First-principles data

[PBE] bismuth tellurochloride (BiTeCl), 2D sheet, -0.8% uniaxial strain along a shortest lattice vector (remark: doubtful): ionisation energy = 5.8 eV